Simulation summary

With r²SCAN, from the Fermi surface, we obtain for In₃Te₄ [#166] a ⟨ωp⟩ (r2SCAN) of 3.22 eV.
Calculations on CuTi2BSe2 [P3m1] with DFT (r2SCAN) yield a ΔEf of -0.76 eV atom⁻¹.
With r²SCAN, from the Fermi surface, we obtain for Cu2Ge2AsP3 [Pmn21] a mean plasma energy ħω_p of 3.69 eV.
With r²SCAN+DMFT at 600 K with a fixed double counting, we obtain for CoNiB [#69] (double counting: fixed, bands: r2scan, kelvin: 600) (remark: with mostly assumed scattering) a paramagnetic DMFT electronic thermal conductivity at 600 K of 29.5 W/(m·K).
With r²SCAN, from the optical spectrum, we obtain for BaSr₂Hf₆N₉ [#162] a free-carrier plasma frequency ωp of 4.81 eV.
Calculations on the (112̄0) surface plane of TiTaRe₂ [#166] with DFT (r2SCAN) yield a surface energy per unit area of 3.27 J/m².
With DFT (r2SCAN), we obtain for SrMg₂Ag₄ [#139] a net spin moment of 0.00 μ_B/atom.
With r²SCAN+rVV10, we obtain for Mg2Pd2GeTe [P-4m2] a ΔR between polarizations at 633 nm of 13 points and an a* − b* of 30.
With phonons alone in r²SCAN, at 300 K, we obtain for Ti₂NbB₆ [#191] (spin-orbit: if heavy) a phonon-limited electrical resistivity at 300 K (r2SCAN, including any spin-orbit correction) of 6.91 μΩ-cm and an electron MFP at 300 K (r²SCAN, incl. SOC correction if any) of 16.4 nm.
With DFT (r2SCAN), we obtain for the (0001) surface of Mg3W2Mo3N10 [R3m] (remark: may be polar) a surface energy per unit area of 2.24 J/m².
Calculations on GeSeS [#59] with r²SCAN+D4 yield a net spin moment of 0.00 μ_B/atom.
With r²SCAN+D4, we obtain for CuGaAlF₇ [#2] a G of 29 GPa and an elastic modulus of 67 GPa.